Within PBEsol on HSE06 geometries, an O–Ge defect pair (OC–GeSi) in 4H-silicon carbide (4H polytype, charge +1, spin 1/2, on the hexagonal site of C and the quasi-cubic site of Si, about Cs symmetry, nucleus: Ge with 3 C at 1.93 Å, part of the defect and with the most spin) is found to have an e²qQ/h of ⁷³Ge of -41.1 MHz and a net spin within the atom's Voronoi cell of 0.359 electrons.
A H–C defect pair (H(i)–C(Si)) in zincblende Si0.5Ge0.5 in F-43m (an ordered alloy, charge 0, C3v symmetry, local vibrational mode: the highest of 4, mainly a stretch of C-H) was studied in PBEsol at r2SCAN's lattice, where its harmonic vibrational frequency (64-site supercell, single k-point) equals 2618 1/cm.
Within r2SCAN, an O atom (bonded to 4 Zn; 2.79 Å from the defect) at an O vacancy (charge +2; the missing O was bonded to 1 Ga and 3 Zn; nearest metals Ga at 2.1 Å, Zn at 2.3 Å, Zn at 2.4 Å, Zn at 2.5 Å and Zn at 3.2 Å) in amorphous Ga-Zn oxide (Ga:Zn = 1:2) (remark: not checked against measurements; a learned potential made the glass; without the cell's charged background, about 0.2 eV higher per unit of positive charge; with the core hole its sign may differ) is found to have an initial-state O 1s core-level shift (CLS) from the mean O binding energy in the defect-free film of -0.02 eV and a defect-induced initial-state shift in the O 1s binding energy of the same atom of 0.41 eV.
Within r2SCAN on r2SCAN+rVV10 geometries, a C atom (bonded to 3 H and N) of intact adsorbed MeNH2 on (2×2) phase of fcc-site O on Ir(111) at 1/4 ML coverage (adsorbed at a surface density of 0.98 × 10¹⁴ per cm²) is found to have a C Bader charge (ground state) of 0.31 e, a Bader charge of C with the core hole (hole charge included) of -0.80 e and a number of electrons gained by the adsorbate on core-hole formation from Bader analysis, which overestimates the charge transfer of 0.33.
An O atom (bonded to 2 In and 2 Ga at 1.90 to 2.32 Å) in In-Ga-O in the amorphous phase (In:Ga at. ratio 1:5) (quenched structure 4, no defects) was studied in HSE06 on r2SCAN geometries (remark: such values missed their lab check; a learned potential made the glass), where its C_Q(¹⁷O) equals 2.28 MHz.
An O atom (bonded to 1 In and 2 Ga at 1.82 to 2.09 Å) in In-Ga-O in the amorphous phase (In:Ga at. ratio 1:1) (quenched structure 6, no defects) was studied in r2SCAN (remark: such values missed their lab check; a learned potential made the glass), where its C_Q(¹⁷O) equals 5.08 MHz and its EFG asymmetry parameter η equals 0.23.
N_O defect near the interface between amorphous Al2O3 and the amorphous InGaZnO4 beneath it (a-InGaZnO4 side, 2.7 Å from interface 2, local coordination 1 Ga + 2 In + 1 Zn) was studied in TASK (remark: one site in one model; a metastable level in HSE06; the glass itself may hold the carrier; includes a wider rearrangement of the stack; the same calculation in HSE06 missed its lab check), where its (0/-1) charge transition level above the VBM of amorphous InGaZnO4 equals 0.61 eV.
Within DD-r2SCAN, Sb substituting for La (SbLa) in A-lanthana (μ_tot(q = 0) = 0 μB, μ_tot(q = -1) = 1 μB) (remark: one charge is never the lowest (negative U); the host also self-traps holes; such values missed their lab check) is found to have a photon energy of vertical emission on hole capture at charge -1, if radiative of 2.93 eV.
Within r2SCAN, N-site C at an a-type TED in aluminum nitride in P6_3mc (Burgers vector 1/3⟨11-20⟩, line along [0001], glide plane (1-100), core structure: 4 ring, one defect per 10.0 Å of line) (remark: not checked against measurements) is found to have a (+2/+1) transition level above the bulk valence band maximum for the defect at the dislocation core of 0.87 eV, a (+1/-1) transition level above the bulk valence band maximum for the defect at the dislocation core of 1.25 eV, a +1/0 charge-state transition energy in the bulk crystal, away from the dislocation, referenced to the bulk valence band edge of 0.23 eV and a 0/-1 charge-state transition energy in the bulk crystal, away from the dislocation, referenced to the bulk valence band edge of 1.21 eV.
Within r2SCAN with HSE06 band edges, an interstitial Mg atom (Mg(i)) in ordered AlSb0.125As0.875 in F-43m (atomically ordered alloy, growth limit most favourable to defect formation, magnesium chemical potential of -0.5 eV measured from the element) (remark: a lower state may be missing; not checked against measurements) is found to have a ΔE_f(q = +2) with the Fermi energy at the VBM of -0.17 eV and a formation energy with the Fermi level at midgap of 1.49 eV.
Intact adsorbed PH3 on aminated m-HfO2(001) surface with bridging NH2 and bridging OH coverages of 3.8 and 3.8 nm⁻², respectively (adsorbed at a surface density of 0.95 × 10¹⁴ per cm²) was studied in r2SCAN on r2SCAN+rVV10 geometries (remark: the surface is metastable, as it has a lower form), where its vacuum-level shift upon adsorption (vs. the adsorbate-free surface) equals -0.37 eV.
An O atom (bonded to 4 Hf at 2.14 to 2.31 Å; 2.3 Å from the defect's centre; 5.2 Å into the monoclinic HfO2 from the interface) at an O vacancy (charge +1; spin moment 1 μB; 5.9 Å into the monoclinic HfO2 from the interface) in a stack of m-HfO2(001) on a-SiO2 was studied in HSE06 ΔSCF (remark: atoms' shifts narrowly missed their lab check; one small model of the interface; the mean of any spin-split line), where its change in the same atom's O 1s binding energy on introducing the defect equals 0.46 eV.